Crystal, System, Method, Remark, Result
baddeleyite-type hafnium oxide, "complex of C replacing O and S replacing O (C_O–S_O), charge +1, spin 1/2, on the O site with 3 Hf at a mean 2.08 Å and the O site with 3 Hf at a mean 2.08 Å, about C1 symmetry, nucleus: Hf with 6 O at 2.04 to 2.29 Å and 1 S at 2.62 Å, 3.44 Å from the atom with the most spin", r2SCAN on HSE06 geometries, -, Voronoi atomic spin population ρ 0.043 electrons
a-SiO2 surface at a coverage of 4.1 Si-CH3 nm⁻², "etch step (*O)2Si(CH3)2 + H2O(g) → (*O)2Si(CH3)(OH) + CH4(g) (H2O replacing CH3), reacting Si: initial d(Si-O) = 1.64, 1.65 Å, d(Si-C) = 1.84, 1.85 Å, 1.85 Å bond broken, 1.45 nm² supercell", rev-vdW-DF2//r2SCAN+rVV10, not checked against measurements; one patch of a glass that a learned potential made; one site of one small amorphous model, adsorption energy of the pre-reaction complex (negative if exothermic) -0.41 eV